Simulation summary

Mn<sub>2</sub>FePtPd<sub>4</sub> (space group Pmm2, #25), lattice fixed to that of Mn<sub>2</sub>FePtNi<sub>4</sub> by PBE → electronic DOS in a window of about ±0.2 eV centered on the Fermi energy 0.983 states/eV per atom, spin polarisation near the Fermi level 38.03 %, largest local magnetic moment (spin contribution) 3.349 μ_B
SnSi2CGe2 (space group Cm), +2.25% shear strain between [001] and [010] by PBE → electronic DOS in a window of about ±0.2 eV centered on the Fermi energy 0.172 states/eV per atom, ΔE vs. the undeformed cell 2.012 meV atom⁻¹, τ 1.461 GPa